| crystal | space group | system | method | remark | net spin moment of the cell [μB] | largest spin moment on one atom [μB] |
|---|---|---|---|---|---|---|
| monoclinic Ga5AlNP5 | Pm | neutral P vacancy (site 5 of 5), periodic cell with 24 atoms | PBEsol+D3 | doubtful | 0.202 | 0.038 |
| rhombohedral SrAg6F8 | R-3 | substitutional S impurity at the F site (7-fold site), 1-in-16 replacement | DFT (LDA) | doubtful | 0.468 | 0.055 |
| davemaoite (CaSiO3) | Pm-3m | substitutional Re impurity at the Si site, 1-in-8 replacement | BLYP | - | 3.001 | 2.187 |
| tetragonal Ta2VO6 | P42/mnm | substitutional Al impurity at the vanadium site, 1-in-4 replacement | r2SCAN+D3(BJ)-ATM | not the ground state; doubtful: the moment doesn't fit the electron count, so bands are partly filled on this k-mesh | 8.636 | 2.192 |
| rhombohedral Ba3NiO4 | R-3c | substitutional Na impurity at the Ba site, 1-in-12 replacement | DFT-r2SCAN | - | 9 | 1.548 |
| tetragonal Ga2S2Te | I41md | substitutional Mn impurity at the Ga site, 1-in-12 replacement | DFT-r2SCAN | - | 3.99 | 4.141 |
| monoclinic MgWO4 | - | substitutional Na impurity at the Mg site, 1-in-4 replacement | r2SCAN+rVV10 | - | 1 | 0.404 |
| Hg3SeTe2 | P3m1 | Sb substituting for Te (site 3 of 4), 1 in 16 | r2SCAN+D3(BJ)-ATM | doubtful: the moment doesn't fit the electron count, so bands are partly filled on this k-mesh | 0.639 | 0.110 |